* amorphous oxide of In and Zn in the atomic ratio 5:1, O atom (bonded to 4 In; to 3 In without the defect; 2.73 Å from the defect) at an O vacancy holding one H (charge -1; as H on metal; the missing O was bonded to 4 In; nearest metals In at 1.7 Å, In at 2.4 Å, In at 2.4 Å, In at 2.8 Å and Zn at 3.4 Å): HSE06 on r2SCAN geometries (remark: such values missed their lab check; a learned potential made the glass; metals trap two of the electrons, and in HSE06 such forms are almost never as stable as charge +1) ¹⁷O quadrupole coupling constant (C_Q) -2.18 MHz
* pristine Ru(0001) slab, band of the Ta-Cl stretch of Cl bonded to Ta (one mode per cell) at the reacting site after the step TaCl5 → TaCl4* + Cl*, 1.0 nm² supercell: rev-vdW-DF2 (remark: such values missed their lab check in r2SCAN+rVV10; the product may have lower forms) harmonic vibrational frequency 360 cm-1
* Si2H6* → SiH3SiH2* + H* on Co/Si-terminated CoSi(100) with 1.3 iPr-amd per nm², 1.56 nm² cell, iPr-amd: N,N'-diisopropylacetamidinate: harmonic transition-state theory on optB88-vdW//rev-vdW-DF2 (remark: the same calculation in rev-vdW-DF2 missed its lab check on clean surfaces' barriers) log10 of the reverse rate constant in s⁻¹ at 300 °C, per site at unit coverages 4.1, log10 of the reactive sticking probability at 300 °C, assuming no blocking by the layer 0.0
* F-43m BP containing 6.7×10²⁰ cm⁻³ of C_B defects (1.56% of B sites), neutral dopant in a -43m configuration, repeated periodically, cell clamped at the dopant-free r2SCAN lattice: DFT (r2SCAN) (remark: not checked against measurements) ⟨dNN⟩ around C 1.940 Å, displacement of the C atom from its ideal lattice site 0.00 Å, mean NN distance dNN of the replaced atom (undoped host) 1.964 Å
* rutile stannic oxide, aluminum-tantalum pair (Al_Sn–Ta_Sn), charge +1, spin 1/2, about Cs symmetry, nucleus: Sn with 6 O at 2.05 to 2.10 Å, 4.64 Å from the atom with the most spin, mean of 2 alike: hybrid DFT (HSE06) (remark: the isotropic part lacks core polarization) isotropic component of the tin-119 hyperfine tensor 28.9 MHz, anisotropic ¹¹⁹Sn hyperfine coupling constant b (A∥ = a + 2b) -1.55 MHz
* bare (0001) surface of θ-TaN ending in an Ta layer, ordered monolayer of the amine C8H19N (R-NH2 → RNH2*, R = octyl), 3.84 molecules/nm², 2 per cell: rev-vdW-DF2 (remark: this kind of calculation missed its lab check; such tilts were far too large) tail tilt ⟨θ⟩ from the surface normal 49 degrees
* Ge(111), with one H on each top Ge atom, etch step (*Ge)GeF3 + H2O(g) → *GeH + GeF3(OH)(g) (H2O breaking the last Ge-Ge back bond), 1.25 nm² cell: RPBE//r2SCAN+rVV10 (remark: not checked against measurements) pre-reaction adsorption energy (negative = favorable) 0.12 eV, ΔE (separated reactants → separated products) 0.49 eV, E(adsorbed products) − E(separated reactants) 0.67 eV, desorption energy of the gas-phase product -0.18 eV
* amorphous 3:2:1 indium-gallium-zinc oxide, In atom (bonded to 6 O at 2.11 to 2.42 Å), defect-free, melt-quenched sample 7: DFT (r2SCAN) (remark: such values missed their lab check, which had only other elements; a learned potential made the glass) ¹¹⁵In C_Q -103 MHz, quadrupolar asymmetry parameter ηQ 0.70
* Au at the Σ17 (530)[001] symmetric tilt grain boundary in bcc Mo, one solute atom per 0.87 nm²: RPBE (remark: the same calculation in r2SCAN missed its lab check) minimum segregation energy over all sites, relative to a substitutional site in bulk Mo (negative if bound) -1.04 eV
* uncovered W(110) surface, reaction SiH3(NiPr2) → SiH3* + NiPr2* (dissociative adsorption), surface cell area 1.13 nm²: transition-state theory on RPBE//r2SCAN+rVV10 (remark: r2SCAN+rVV10 missed its lab check on barriers) common logarithm of the rate constant in s⁻¹ for the adsorbed reactant to cross the barrier at 100 °C -4.9, common logarithm of the rate constant in s⁻¹ for the adsorbed reactant to cross the barrier at 200 °C -1.1, common logarithm of the rate constant in s⁻¹ for the adsorbed reactant to cross the barrier at 300 °C 1.3, common logarithm of the rate constant in s⁻¹ for the adsorbed reactant to cross the barrier at 400 °C 3.1
* wurtzite aluminium nitride, scandium-silicon pair (Sc_Al–Si_Al), in the q = -1 charge state: DFT (r2SCAN) (remark: such values missed their lab check, which had only other elements) Al 2p XPS binding energy shift from the pristine host (initial-state approximation, one atom 3.9 Å away from the defect center) -0.64 eV, Al 2p XPS binding energy shift from the pristine host (initial-state approximation, one atom 4.8 Å away from the defect center) -0.60 eV
* amorphous oxide of Ga and Zn in the atomic ratio 2:1, O atom (bonded to 2 Ga; 3.03 Å from the defect) at an O vacancy holding two H (charge 0; as two H on metals; the missing O was bonded to 2 Ga and 1 Zn; nearest metals Ga at 2.0 Å, Zn at 2.0 Å, Ga at 2.3 Å, Ga at 3.2 Å and Ga at 3.2 Å): DFT (r2SCAN) (remark: such values missed their lab check; a learned potential made the glass) ¹⁷O quadrupole coupling constant (C_Q) -5.50 MHz, quadrupolar asymmetry parameter ηQ 0.73
* gaseous CFCl2I, name: dichlorofluoroiodomethane: binary-encounter-Bethe (BEB) theory on G0W0 levels//ωB97X-D3(BJ) (remark: not checked against measurements) total electron ionization cross section at 12 eV 0.575 Å², total electron ionization cross section at 15 eV 2.46 Å², total electron ionization cross section at 20 eV 5.66 Å², total electron ionization cross section at 30 eV 10.1 Å², total electron ionization cross section at 50 eV 13.6 Å², total electron ionization cross section at 70 eV 14.3 Å²
* non-crystalline Al3O3N, one Kr atom, at one cell's bottleneck, in a ring of 6 Al, 3 N and 3 O atoms, centred 1.59 Å from the nearest atom of the undisturbed glass, closest contact Kr to Al 2.43 Å: transition-state theory on r2SCAN+rVV10 (remark: not checked against measurements; a learned potential made the glass; bonds of the glass change; one of the path's saddles is unconfirmed, so the barrier may be too low; a lower path may be missing; uncertain by an order of magnitude or more; a real film may be far more permeable) log_10 of the 25 °C dilute-gas permeability through that cell, expressed in mol s⁻¹ m⁻¹ Pa⁻¹ -128.4, log_10 of the 200 °C dilute-gas permeability through that cell, expressed in mol s⁻¹ m⁻¹ Pa⁻¹ -86.4, log_10 of the 400 °C dilute-gas permeability through that cell, expressed in mol s⁻¹ m⁻¹ Pa⁻¹ -65.0
* zircon-type ZrSiO4, fluorine-yttrium pair (F_O–Y_Zr), charge +1, spin 1/2, about C1 symmetry, nucleus: Si with 4 O at 1.62 to 1.66 Å, 3.03 Å from the atom with the most spin: DD-PBE0 on HSE06 geometries Voronoi spin population of the atom -0.004 electrons
* α-Al2O3 (0001), clean surface, reaction AlCl3(CH3CN)* + 3 H* (on O) → Al vacancy holding 3 H + AlCl3(CH3CN)(g) at a top Al atom (originally bonded to 3 O), surface unit cell of 1.37 nm²: rev-vdW-DF2//r2SCAN+rVV10 (remark: not checked against measurements; a state may be metastable) desorption energy of the etching product 2.63 eV
* amorphous In-Ga-Zn oxide (In:Ga:Zn = 2:1:2), O atom (bonded to 1 In, 1 Ga and 2 Zn; 3.05 Å from the defect) at interstitial H (charge -1; as H on metal; nearest metals Zn at 1.6 Å, In at 2.1 Å, In at 2.6 Å, In at 3.0 Å and In at 3.4 Å): DFT (r2SCAN) (remark: such values missed their lab check; a learned potential made the glass; usually not the lowest form at this charge) ¹⁷O quadrupole coupling constant (C_Q) 2.02 MHz, quadrupolar asymmetry parameter ηQ 0.46
* layered hexagonal (held flat) AlN with B on 4.17% of the cation sites and La on 4.17% of the cation sites, stress-free, one quasi-random Al44B2La2N48 cell: DFT-PBEsol (remark: not checked against measurements) a-axis lattice parameter 3.331 Å, lattice constant c 4.243 Å
* amorphous oxide of In and Zn in the atomic ratio 1:3, O atom (of a hydroxyl; neighbours Zn at 2.00 Å (which has 4 O), Zn at 2.01 Å (4 O), In at 2.24 Å (3 O); H at 1.006 Å; 1.01 Å from the defect) at interstitial H (charge -1; as a hydroxyl; nearest metals Zn at 2.3 Å, Zn at 2.4 Å, Zn at 2.4 Å, In at 2.7 Å and Zn at 2.8 Å): HSE06 on r2SCAN geometries (remark: such values missed their lab check; a learned potential made the glass; it may ionize in a larger cell; metals trap two of the electrons, and in HSE06 such forms are almost never as stable as charge +1; includes a lasting rearrangement of the glass) ¹⁷O quadrupole coupling constant (C_Q) -3.67 MHz, quadrupolar asymmetry parameter ηQ 0.62
* solid Sr(C9H10BN6)2 (C9H10BN6 has SMILES c1cnn([BH-](n2cccn2)n2cccn2)c1), molecular crystal, space group P21/c, Z = 4 in the primitive cell: PBE0-D4//rev-vdW-DF2 (remark: the same calculation in rev-vdW-DF2 missed its lab check on differences between like compounds; melting and decomposition are ignored; this method overstates metal-organics' vapor pressures, on average over tenfold) decadic logarithm of the saturation pressure p_sat in Pa at 25 °C -7.6, decadic logarithm of the saturation pressure p_sat in Pa at 150 °C 0.3, decadic logarithm of the saturation pressure p_sat in Pa at 200 °C 2.3, decadic logarithm of the saturation pressure p_sat in Pa at 250 °C 3.8, subl. temp. (VP = 1 mmHg) 469 K
* otherwise clean InN(10-10) surface, reaction NH3(g) + H* → NH2* + H2(g) (exchange with a surface group; the molecule's H atom bonds to the surface group's H atom, and the rest of the molecule stays on the surface) at a surface In atom, surface cell area 1.61 nm²: transition-state theory on r2SCAN+rVV10 (remark: not checked against measurements; a lower path may exist) lg(r/s⁻¹) per free surface site, gas → TS, 1 Torr, 550 °C 1.9, lg(r/s⁻¹) per free surface site, gas → TS, 1 Torr, 700 °C 2.2, common logarithm of the rate constant in s⁻¹ for the adsorbed reactant to cross the barrier at 400 °C 1.5, common logarithm of the rate constant in s⁻¹ for the adsorbed reactant to cross the barrier at 550 °C 3.8, common logarithm of the rate constant in s⁻¹ for the adsorbed reactant to cross the barrier at 700 °C 5.4
* the reaction CH3CCH* → CH2CCH* + H* on Al/Ru-terminated RuAl(110): r2SCAN+rVV10//rev-vdW-DF2 (remark: the same calculation in rev-vdW-DF2 missed its lab check; the slab's lower magnetic state isn't used) forward activation barrier from the adsorbed reactant 0.85 eV, ETS relative to the gas-phase reactant -2.50 eV
* cubic zinc-blende AlN with 25% of the cations substituted by Be and 25% by Ti, unstressed, disorder represented by a single Al24Be12Ti12N48 quasirandom cell: DFT-PBEsol (remark: not checked against measurements) energy above the wurtzite phase 70.8 meV per formula unit
* Al1 Os1 [Pm-3m, no. 221], P at a vacancy trap on the Al sublattice: r2SCAN+rVV10 on rescaled r2SCAN geometries (remark: not checked against measurements; the lone vacancy reconstructs, with one Os atom moved from its own site to a site of Al) log₁₀(N_vac/N_host) for a trapped P fraction of 0.5 at T = 100 °C -90.8, log₁₀(N_vac/N_host) for a trapped P fraction of 0.5 at T = 400 °C -50.2, log₁₀(N_vac/N_host) for a trapped P fraction of 0.5 at T = 800 °C -31.4
* wurtzite gallium(III) nitride, arsenic-beryllium pair (As_N–Be_Ga), lowest formation energy configuration for each q: hybrid DFT (HSE06) (remark: not checked against measurements) charge-state transition level (+/0) referenced to the VBM 0.76 eV, rate of change with pressure of ET − EV for the (+1/0) level -3 meV/GPa, d(EC − ET)/dp, +1/0 level 41 meV/GPa
* O vacancy with added F near the amorphous HfO2/amorphous SiO2 interface (model 2), 1.0 Å deep in a-HfO2, measured from interface 1: HISS (remark: one site in one model; a lower structure may be missing; not checked against measurements) binding energy of F relative to a free F atom (positive if bound), Fermi level at the VBM of amorphous HfO2 2.81 eV, energy released on binding a free F atom, with the Fermi level at mid-gap of amorphous HfO2 5.99 eV
* formation of SiHCl2* and Cl* from SiHCl3* on the Ni/Si-terminated NiSi(111) slab with CO preadsorbed at a surface density of 8.6 nm⁻², 1.16 nm² surface supercell: optB88-vdW//rev-vdW-DF2 (remark: not checked against measurements; the surface itself rearranges; the layer rearranges into a higher form than its reference, and a lower one may exist) ΔE of reaction with adsorbates at infinite separation -0.05 eV
* 4H-carborundum [P63mc, no. 186], fluorine-silicon pair (F_C–Si_C), 4H structure, charge state -1, at the carbon site coordinated by 4 silicon atoms at 1.89 Å: DFT (r2SCAN) (remark: such values missed their lab check) C 1s XPS binding energy shift from the pristine host (initial-state approximation, one atom 2.5 Å away from the defect center) -0.44 eV, C 1s XPS binding energy shift from the pristine host (initial-state approximation, one atom 2.7 Å away from the defect center) -0.26 eV, C 1s XPS binding energy shift from the pristine host (initial-state approximation, one atom 2.9 Å away from the defect center) -0.62 eV, C 1s XPS binding energy shift from the pristine host (initial-state approximation, one atom 3.2 Å away from the defect center) -0.20 eV, C 1s XPS binding energy shift from the pristine host (initial-state approximation, one atom 3.8 Å away from the defect center) -0.44 eV, carbon 1s initial-state core-level shift (CLS) in binding energy with respect to the pristine crystal, for the one atom with the lower value among 2 inequivalent types 3.9 Å from the center of the defect -0.67 eV
* [Cr(C2HO4)(H2O)4]²⁺(aq), octahedral, quartet, ligand bound by 2 carboxyl O, protonated at carboxyl O; ligand, in any protonation state: oxalate: ωB97M-V/SMD//B3LYP-D4 with no outer waters HOMO level -11.189 eV, LUMO energy (may be a diffuse state) -0.444 eV, continuum-model energy of solvation -1002.6 kJ mol⁻¹, dipole moment relative to the centre of mass 18.42 D
* pristine (111) facet of Pd, ordered monolayer of the amine C6H7N (R-NH2 → RNH2*, R = phenyl), 4.36 molecules/nm², 2 per cell: BEEF-vdW on rev-vdW-DF2 geometries (remark: this kind of calculation missed its lab check; r2SCAN+rVV10's magnetism here may be an artefact; such changes were mostly too negative; not every molecule is bonded to the surface) ΔΦ -1.65 eV
* zinc-blende boron monophosphide, strontium-on-boron substitution: DFT (r2SCAN) N_unpaired (q = +1) 0.0, N_unpaired (q = 0) 1, N_unpaired (q = -1) 0.0, local magnetic moment on the Sr atom in charge state 0, within its PAW sphere 0.02 Bohr magnetons
* near-interface O vacancy in the Al-doped HfO2/SiO2/Si(001) gate stack, 0.8 Å into the amorphous SiO2 from interface 2, the first interface of SiO2 with HfO2, total charge 0, reaction: Si-Si + HF → Si-F + H-Si: HISS + transition-state theory with a kT/h prefactor (remark: one path at one site in one model; may include a change elsewhere in the stack; not checked against measurements) decadic logarithm of the forward rate constant in 1/s, corrected for zero-point energy, at 125 °C 1.5, decadic logarithm of the forward rate constant in 1/s, corrected for zero-point energy, at 400 °C 6.4, log10(k_reverse [s⁻¹]) at 125 °C, incl. ZPE -18.8, log10(k_reverse [s⁻¹]) at 400 °C, incl. ZPE -5.6